At the PET-OMAD-S (machine-learned potential) level, Y3Sc3RhSi2 (P-62m) shows a volume per atom of 21.7 Å³/atom. According to HISS, the point defect Sn_Ga (11-fold site) in tetragonal YZnGa₅ (P4/mmm) (on 1 of 20 sublattice sites) has a density of states within about 0.4 eV of the Fermi energy of 0.300 states/eV per atom. At the r²SCAN+rVV10 level, a (010)-oriented surface of monoclinic Co₂Pt₂NiAl (C2/m) (5.5 Å thin film) shows a total magnetic moment per atom of 0.80 Bohr magnetons per atom. At the mBEEF level, a (010)-oriented surface of monoclinic Mg₅VO₆ (C2/m) (4.5 Å thin film) (remark: doubtful: it includes the strain energy of another functional's geometry) shows a specific surface energy of 2.27 J/m^2. According to DFT (r2SCAN), the point defect Zn_Ge (site 2 of 2) in rhombohedral Co₂GeSi (R3) (on 1 of 8 sublattice sites) has an energy of substitution of -0.29 eV. At the optB88-vdW level, the point defect Na_Ge in stannite Cu₂CdGeSe₄ (on 1 of 4 sublattice sites) (remark: doubtful: it includes the strain energy of another functional's geometry) shows an energy of substitution of 0.24 eV. At the DFT (PBEsol) level, a (112̄0)-oriented surface of rhombohedral SrUO₄ (R3̄m) (7.8 Å thin film) shows a specific surface energy of 0.84 J/m^2. At the v2-sregTM level, In5Ga2Sb7 (F222) shows a density of states within about 0.4 eV of the Fermi energy of 0.423 states/eV per atom. At the r²SCAN+rVV10 level, the point defect V_Bi× in orthorhombic K₄Ag₂SbBi (Amm2) (periodic cell with 32 atoms) (remark: doubtful: the moment doesn't fit the electron count, so bands are partly filled on this k-mesh) shows a M_tot per cell of 0.560 μ_B and a maximum local spin moment of 0.020 μ_B. According to vdW-DF-C09, the (100) surface of CaNiRuGe2 (I-4m2) (6.0 Å film) has a work function of 3.87 eV. According to SevenNet-0 (machine-learned potential), the point defect Mg_Ta (site 1 of 2) in 4Hb-TaS₂ (on 1 of 12 sublattice sites) (remark: doubtful: it includes the strain energy of another functional's geometry) has an energy of substitution of 0.62 eV. According to DFT (PBEsol), Hg substituting for Au (next to 1 Au, 1 In and 6 Sn) in Au2InSn3 (P-6m2) (1 in 12) (remark: doubtful) has an energy of substitution of 0.54 eV. According to hybrid DFT (HSE06), MgSnF6 (R-3) has an enthalpy of formation of -3.04 eV/atom. According to DFT (r2SCAN), the point defect Se_P in tetragonal Ni₈In₂P (P4/mmm) (on 1 of 4 sublattice sites) has a density of states within about 0.4 eV of the Fermi energy of 0.768 states/eV per atom. At the r²SCAN+SOC level, a (101̄0)-oriented surface of hexagonal Zr₂V₃Pt (P6₃/mmc) (13.2 Å thin film) shows a density of states within about 0.2 eV of the Fermi energy of 1.104 states/eV per atom. At the DFT (r2SCAN) level, the point defect Cd_Tl in monoclinic Na₂TlInS₄ (P2/m) (on 1 of 4 sublattice sites) shows an a of 6.704 Å, a unit-cell edge length b of 3.841 Å, a lattice constant c of 7.034 Å, an average bond length at the dopant site (6 nearest neighbors) of 2.705 Å and a relative change in volume per atom of -0.572 %. At the PET-OMAD-S (machine-learned potential) level, monoclinic RuCu₅ (C2/m) shows a lowest Γ-point phonon frequency excluding acoustic modes (imaginary reported as negative) of 101.5 cm^-1. According to HSE12s, cubic ZrCoNiIn (F4̄3m) has a theoretical bandgap energy of 0.00 eV. According to DFT (PBEsol), tetragonal Ca₂Cu₄ZnSi₃ (P4̄m2) has a density of states within about 0.4 eV of the Fermi energy of 0.397 states/eV per atom. At the PBEsol+DMFT level, tetragonal RhCoAl₂ (P4/mmm) shows a largest local d moment surviving at long times in the paramagnet of 0.238 μ_B, a maximum instantaneous local moment of a d shell of 1.359 μ_B and a quasiparticle mass enhancement 1/Z of 1.376. At the DFT (PBEsol) level, monoclinic PdNiAu₂Sn₆ (P2₁/c) shows a bulk elastic modulus of 78 GPa. At the DFT (PBEsol) level, the point defect Cᵢ× in beta-Po (periodic cell with 32 atoms) shows a density of states within about 0.4 eV of the Fermi energy of 0.608 states/eV per atom. According to EAM (force field), the (100) surface of Fe4CoPt3 (I4/mmm) (9.4 Å film) has a specific surface energy of 2.53 J/m^2. At the DFT (r2SCAN) level, the point defect Sn_Al (site 3 of 6) in trigonal RuCu₃Al₆ (P3m1) (on 1 of 24 sublattice sites) shows a density of states within about 0.4 eV of the Fermi energy of 0.197 states/eV per atom.